Q: What does LAK on r2SCAN geometries give for SnO2 (tetragonal, P42/mnm) with 6.25% W occupancy of the Sn site (1.7×10²¹ cm⁻³) (periodic neutral impurities, r2SCAN lattice of the undoped host, spin-orbit coupling neglected) (remark: not checked against measurements; dopant states pin the Fermi level, so the carrier count is an estimate)?
A: The mean energy of the third-lowest majority-spin W d level in the conduction band (above the valence band edge) is 4.06 eV, the bottom of the third-lowest majority-spin W d level in the conduction band (above the valence band edge) is 4.02 eV, the top of the third-lowest majority-spin W d level in the conduction band (above the valence band edge) is 4.15 eV, the filling of the third-lowest majority-spin W d level in the conduction band is 0.0 % and the share on W of the third-lowest majority-spin W d level in the conduction band is 74 %.